Calculated properties

baddeleyite-type hafnium(IV) oxide, aluminum–lanthanum complex (Al(Hf)–La(Hf)) / r2SCAN (remark: the host may rearrange around Al_Hf–La_Hf(0)) / trap level E_t − E_v (0/2−): 0.83 eV
cubic scandium sesquioxide, fluorine–zirconium complex (F(O)–Zr(Sc)) / HSE06 / trap level E_t − E_v (1−/2−): 5.53 eV / trap depth E_c − E_t (1−/2−): 0.16 eV